Calculated properties

Sb<sub>4</sub>Se<sub>3</sub>Te<sub>3</sub> (Pm), free-standing 2D crystal, 1-layer slab / PBE+D3(BJ) / cleavage energy 0.6 J/m2
alpha-SnO (P4/nmm), sheet, 2 layers / PBE+D3(BJ) / cleavage energy 0.6 J/m2
SO<sub>6</sub>I<sub>2</sub> (C2/c), free-standing 2D crystal, 1-layer slab / PBE+D3(BJ) / cleavage energy 0.2 J/m2
Sb<sub>3</sub>GaSe<sub>4</sub>Te<sub>2</sub> (Cm), free-standing 2D crystal, 1-layer slab / r2SCAN+D3(BJ) / cleavage energy 0.3 J/m2
C (R-3m), free-standing 2D crystal, 1-layer slab / vdW-DF-cx / cleavage energy 0.5 J/m2
CdCl2 (R-3m), sheet, 3 layers / r2SCAN+rVV10 / cleavage energy 0.2 J/m2
W<sub>2</sub>MoS<sub>6</sub> (Cm), free-standing 2D crystal, 3 layers thick / PET-OMat-S+D3(BJ) (machine-learned potential) / cleavage energy 0.5 J/m2
Hf2P3I3 (Pm), sheet, 2 layers / PBE+D3(BJ) (remark: doubtful: differences from other cells or methods may come from unequal k-meshes, smearings or other settings) / cleavage energy 0.5 J/m2
ZrTiN<sub>2</sub>I<sub>2</sub> (Pmm2), free-standing 2D crystal, 1-layer slab / MACE-MPA-0+D3(BJ) (machine-learned potential) / cleavage energy 0.3 J/m2
TiSSe (P6<sub>3</sub>mc), free-standing 2D crystal, 4 layers thick / optB88-vdW / cleavage energy 0.4 J/m2
TiSnSe<sub>4</sub> (P2/m), free-standing 2D crystal, 2 layers thick / PBE+D3(BJ) / cleavage energy 0.4 J/m2
3R-WS<sub>2</sub> (R3m), free-standing 2D crystal, 1-layer slab / LDA / cleavage energy 0.2 J/m2
ZrSnSe4 (P2/m), sheet, 2 layers / PBE+D3(BJ) / cleavage energy 0.4 J/m2
VS<sub>2</sub> (P-3m1), free-standing 2D crystal, 2 layers thick / r2SCAN+rVV10 / cleavage energy 0.4 J/m2
In2GaS4 (P3m1), sheet, 1 layer / PBE+D3(BJ) / cleavage energy 0.3 J/m2
ε-GaSe, free-standing 2D crystal, 1-layer slab / PET-MAD-S 1.6+D3(BJ) (machine-learned potential) / cleavage energy 0.3 J/m2